DFT results

| compound | space group | functional | cell volume per atom [A^3/atom] |
|---|---|---|---|
| K3NaRu2O8 | No. 15 | r2SCAN meta-GGA | 16.5 |
| CsLiAl4Sb2Te4 | P1 | optB86b-vdW | 31.8 |